Within r²SCAN, a Ga atom (bonded to 5 O; 2.82 Å from the defect) at an O vacancy with one H 2.7 Å away (charge -1; as H on metal; the missing O was bonded to 2 In and 2 Zn; the metals nearest to the vacant site are In at 1.7 Å, Zn at 1.9 Å, In at 2.0 Å, Zn at 2.7 Å and Ga at 3.6 Å) in amorphous In-Ga-Zn-O (In:Ga:Zn = 5:1:6) (remark: not checked against measurements; a learned potential made the glass; it may ionize in a larger cell; metals trap two of the electrons, and in HSE06 such forms are almost never as stable as charge +1; without the cell's charged background, about 0.2 eV higher per unit of positive charge; with the core hole its sign may differ) is found to have a Ga 1s binding energy shift without final-state effects, relative to the Ga average in the defect-free film of -0.34 eV and an initial-state gallium 1s core-electron binding energy minus that of the same atom without the defect of 0.00 eV. Within HSE06, Mo on Al's site in wurtzite AlN (space group P63mc) (charge -1, spin 2, about C1 symmetry, nucleus: N with 3 Al at 1.82 to 1.84 Å and 1 Mo at 2.18 Å, 2.18 Å from the atom with the most spin) (remark: the sign means little, as η is near 1) is found to have a CQ(¹⁴N) of 0.32 MHz and an EFG asymmetry parameter η of 0.94. W migration by the vacancy mechanism in Ni2Al3 (space group P-3m1) (on Al's site, paired with a vacancy of Al, rich limits set by the pure elements or spontaneous vacancies, ignoring other compounds) was studied in RPBE on r²SCAN geometries (remark: the same calculation in r2SCAN missed its lab check; diffusion in real samples may be far faster), where its diffusion activation energy at the equilibrium vacancy concentration under Ni-rich conditions equals 2.68 eV and its diffusion activation energy at the equilibrium vacancy concentration under Al-rich conditions equals 3.67 eV. Within PBEsol, non-polar orthorhombic HfO2 (space group Pbcn) co-doped with 6.25 cat.% Sc and 6.25 cat.% V (zero stress, one Hf28Sc2V2O64 special quasirandom structure (SQS)) (remark: not checked against measurements) is found to have a ΔE vs. Pca2_1 of 24.7 meV per formula unit. Within r²SCAN, an O atom (bonded to 1 In and 2 Ga; 2.91 Å from the defect) at an O vacancy holding two H (charge +2; as one H on metal and a hydroxyl; the missing O was bonded to 3 Ga; nearest metals Ga at 1.9 Å, Ga at 2.0 Å, Ga at 2.4 Å, In at 3.3 Å and Ga at 3.3 Å) in amorphous In-Ga-O with In:Ga = 1:1 (remark: not checked against measurements; a learned potential made the glass; without the cell's charged background, about 0.2 eV higher per unit of positive charge; with the core hole its sign may differ) is found to have an O 1s binding energy shift without final-state effects, relative to the O average in the defect-free film of 0.42 eV and an initial-state oxygen 1s core-electron binding energy minus that of the same atom without the defect of 0.32 eV. Within harmonic transition-state theory on r²SCAN+rVV10//rev-vdW-DF2, the reaction Ru(EtCp)(dmpd)* + O* → Ru(CH3C(CH2)CHC(CH2)CH2)(EtCp)* + OH* on Ru(10-15) precovered with 5.9 O per nm² (1.69 nm² cell, dmpd: 2,4-dimethylpentadienyl) (remark: the same calculation in rev-vdW-DF2 missed its lab check on clean surfaces' barriers; the layer rearranges into a higher form than its reference, and a lower one may exist; the barrier may be far too high, as the path may not begin at the reactant's lowest pose; the search may have missed a lower arrangement of the layer; may be too fast, as any rise to the separated fragments isn't counted) is found to have a log10 of the forward rate coefficient in s⁻¹ per surface site at 200 °C, for unit coverages of the reactants of -10.3, a log10 of the forward rate coefficient in s⁻¹ per surface site at 300 °C, for unit coverages of the reactants of -6.4 and a log10 of the forward rate coefficient in s⁻¹ per surface site at 400 °C, for unit coverages of the reactants of -3.7. Within HSE06 on r²SCAN geometries, an O atom (bonded to 3 Ga; 2.75 Å from the defect) at interstitial H (charge +1; as a hydroxyl; nearest metals Ga at 2.4 Å, Ga at 2.7 Å, Ga at 3.1 Å, Ga at 3.3 Å and Ga at 3.3 Å) in amorphous Ga2O3 (remark: such values missed their lab check; a learned potential made the glass) is found to have a ¹⁷O quadrupolar coupling constant C_Q of 6.32 MHz. Within harmonic transition-state theory on rev-vdW-DF2, Cl transfer to the surface (Al(CH3)2Cl* → Al(CH3)2* + Cl*) on the Al-terminated RuAl(100) slab with a preadsorbed F layer of 13.0 atoms nm⁻² (surface cell area 1.07 nm²) (remark: this method missed its lab check on clean surfaces' barriers; the surface itself rearranges; the layer rearranges into a higher form than its reference, and a lower one may exist; an adsorbed state may be short-lived; may be too fast, as any rise to the separated fragments isn't counted) is found to have a log10 of the forward rate coefficient in s⁻¹ at 200 °C of 7.8, a log10 of the forward rate coefficient in s⁻¹ at 300 °C of 8.6 and a log10 of the forward rate coefficient in s⁻¹ at 400 °C of 9.1. Ir(CH2CHCHCH2)Cp adsorbed on Ir(111) precovered with 5.6 NH per nm² (1.61 nm² cell) was studied in RPBE//rev-vdW-DF2 (remark: the same calculation in rev-vdW-DF2 missed its lab check on clean surfaces; the layer has a lower arrangement that the search missed; the search may have missed a lower arrangement of the layer; it binds differently on the clean surface), where its coverage-induced change in adsorption energy from the clean surface (positive if weaker) equals -0.18 eV. Titanium incorporated on the hafnium sublattice in ferroelectric orthorhombic HfO2 (charge -1, spin 1/2, about C1 symmetry, nucleus: Ti with 7 O at 2.03 to 2.39 Å, part of the defect and with the most spin) was studied in HSE06 (remark: the electron may be partly the host's own), where its Voronoi spin population of the atom equals 0.911 electrons, its local s-channel spin population (PAW-sphere projection) equals 0.005 electrons, its local p-channel spin population (PAW-sphere projection) equals 0.007 electrons and its atomic d spin population ρd (PAW sphere) equals 0.877 electrons. Within r²SCAN on r²SCAN+rVV10 geometries, a surface Cu atom (bonded to H and O; 0.9 Å below the adsorbate-free surface's top heavy atom) beside reacted SiH2(NEt2)2 (split into C8H21N2Si (on Cu and O) and H (on Cu)) on bare Cu2O(111) (coverage 0.81 per nm²) (remark: another termination may be more stable; the surface is metastable, as it has a lower form; includes a rearrangement of the slab; other products may be lower) is found to have a Q_Bader of Cu (ground state) of 0.36 e and a net Bader charge of the core-ionized copper atom, core-hole charge included of 0.88 e. The reaction Si-H* + GeBr4 → Si-GeBr3* + HBr (ligand exchange on a hydrogen-ended surface) on Si(100)-(2×1) with a monolayer of hydrogen (one H on every dimerized Si) (1.18 nm² supercell) was studied in RPBE//r²SCAN+rVV10 (remark: not checked against measurements), where its reaction barrier with respect to the adsorbed initial state equals 2.01 eV, its transition-state energy relative to the separated reactants equals 2.38 eV, its back-reaction barrier from the surface-bound products equals 1.95 eV and its overall activation energy (maximum energy increase from any state to any later state, including desorption) equals 2.38 eV.